Q: What does LAK on r2SCAN geometries give for a Zn atom (bonded to 4 O; 2.52 Å from the defect) at interstitial H (charge +1; as a hydroxyl; nearest metals Zn at 2.5 Å, Zn at 2.5 Å, Zn at 2.6 Å, Zn at 2.8 Å and Zn at 2.9 Å) in amorphous oxide of Ga and Zn in the atomic ratio 1:5 (remark: such values missed their lab check; a learned potential made the glass; includes a lasting rearrangement of the glass)?
A: The zinc-67 quadrupolar coupling C_Q is 28.3 MHz.

Task: estimate the r2SCAN meta-GGA result for a Zn atom (neighbours O at 1.85, 1.85 and 1.91 Å; nearest metal Zn at 2.96 Å; 2.18 Å from the defect) at an O vacancy (charge +2; the missing O was bonded to 1 Ga and 2 Zn; nearest metals Zn at 1.8 Å, Ga at 1.9 Å, Zn at 2.2 Å, Ga at 3.1 Å and Zn at 3.4 Å) in amorphous oxide of Ga and Zn in the atomic ratio 1:2 (remark: such values missed their lab check; a learned potential made the glass; includes a lasting rearrangement of the glass).
Answer: zinc-67 quadrupolar coupling C_Q 58.4 MHz and electric field gradient asymmetry parameter 0.30

Q: What does LAK on r2SCAN geometries give for a Zn atom (bonded to 4 O; 3.94 Å from the defect) at an O vacancy holding two H (charge +2; as one H on metal and a hydroxyl; the missing O was bonded to 2 In and 2 Zn; nearest metals Zn at 1.9 Å, Zn at 1.9 Å, In at 2.6 Å, In at 2.9 Å and Zn at 3.3 Å) in amorphous oxide of In and Zn in the atomic ratio 1:5 (remark: such values missed their lab check; a learned potential made the glass)?
A: The zinc-67 quadrupolar coupling C_Q is 23.8 MHz.

Q: What does r2SCAN meta-GGA give for a Zn atom (bonded to 3 O and 1 H; to 4 O without the defect; 1.88 Å from the defect) at an O vacancy holding one H (charge -1; as H on metal; the missing O was bonded to 1 Ga and 2 Zn; nearest metals Ga at 1.7 Å, Zn at 2.0 Å, Zn at 2.3 Å, Zn at 2.8 Å and Ga at 3.6 Å) in amorphous Ga-Zn oxide (Ga:Zn = 1:1) (remark: such values missed their lab check; a learned potential made the glass; it may ionize in a larger cell; metals trap two of the electrons)?
A: The zinc-67 quadrupolar coupling C_Q is -24.9 MHz and the electric field gradient asymmetry parameter is 0.59.

Q: What does r2SCAN meta-GGA give for a Zn atom (bonded to 4 O; 3.45 Å from the defect) at an O vacancy holding one H (charge +1; as H on metal; the missing O was bonded to 3 In; nearest metals In at 2.1 Å, In at 2.3 Å, In at 2.5 Å, Zn at 3.4 Å and In at 3.5 Å) in amorphous In-Ga-Zn oxide (In:Ga:Zn = 5:1:6) (remark: such values missed their lab check; a learned potential made the glass)?
A: The zinc-67 quadrupolar coupling C_Q is 18.9 MHz and the electric field gradient asymmetry parameter is 0.50.

Q: What does HSE06 on r2SCAN geometries give for a Zn atom (bonded to 4 O; 3.70 Å from the defect) at interstitial H (charge +1; as a hydroxyl; nearest metals Zn at 2.3 Å, Zn at 2.3 Å, Zn at 2.6 Å, In at 2.6 Å and In at 2.8 Å) in amorphous oxide of In and Zn in the atomic ratio 1:1 (remark: such values missed their lab check; a learned potential made the glass)?
A: The zinc-67 quadrupolar coupling C_Q is 19.8 MHz.

Task: estimate the r2SCAN meta-GGA result for a Zn atom (bonded to 4 O at 1.92 to 2.00 Å) (the lower in coupling of 2 such) in amorphous In-Ga-Zn oxide (In:Ga:Zn = 1:3:6) (defect-free, quenched sample 6) (remark: such values missed their lab check; a learned potential made the glass).
Answer: zinc-67 quadrupolar coupling C_Q -15.9 MHz and electric field gradient asymmetry parameter 0.53

Q: What does r2SCAN meta-GGA give for a Zn atom (bonded to 4 O; 3.19 Å from the defect) (the lower in coupling of 2 such) at interstitial H (charge -1; as a hydroxyl; nearest metals Zn at 2.4 Å, Zn at 2.7 Å, Zn at 2.7 Å, In at 2.8 Å and In at 2.9 Å) in amorphous oxide of In and Zn in the atomic ratio 1:3 (remark: such values missed their lab check; a learned potential made the glass; it may ionize in a larger cell; metals trap two of the electrons, and in HSE06 such forms are almost never as stable as charge +1; includes a lasting rearrangement of the glass)?
A: The zinc-67 quadrupolar coupling C_Q is 12.0 MHz and the electric field gradient asymmetry parameter is 0.88.

Q: What does r2SCAN meta-GGA give for a Zn atom (bonded to 4 O at 1.94 to 2.05 Å) in amorphous oxide of In and Zn in the atomic ratio 1:2 (undefected host, quenched structure no. 4) (remark: such values missed their lab check; a learned potential made the glass)?
A: The zinc-67 quadrupolar coupling C_Q is 13.2 MHz and the electric field gradient asymmetry parameter is 0.66.

Task: estimate the LAK on r2SCAN geometries result for a Zn atom (bonded to 4 O; 1.90 Å from the defect) at an O vacancy (charge +2; the missing O was bonded to 2 Ga and 1 Zn; nearest metals Zn at 1.9 Å, Ga at 1.9 Å, Ga at 3.0 Å, Zn at 3.3 Å and Ga at 3.5 Å) in amorphous oxide of Ga and Zn in the atomic ratio 2:1 (remark: such values missed their lab check; a learned potential made the glass).
Answer: zinc-67 quadrupolar coupling C_Q 23.4 MHz